First-principles data

electron-induced dipolar dissociation of gaseous OsO2F2 into O⁻ and OsOF2⁺; ωB97M-V//ωB97X-D3(BJ) (remark: not checked against measurements); thermodynamic threshold energy at 0 K: 12.90 eV